Simulation summary

| Compound | System | Functional | Remark | Shift of the vacuum level from the unmodified surface (against the potential deep in the slab) [eV] |
|---|---|---|---|---|
| hydroxylated monoclinic HfO2(001), with 7.6 bridging OH per nm², after replacing 1.9 OH per nm² by F | 1.05 nm² cell | HSE06//r²SCAN+rVV10 | - | 0.35 |
| Si(100)-(2×1), with one H on each dimer atom, after adsorbing 0.8 HCl per nm² | 1.18 nm² cell | r²SCAN+rVV10 | a rebuilt layer, which a real surface needn't reach; this method missed its lab check on level shifts | 0.21 |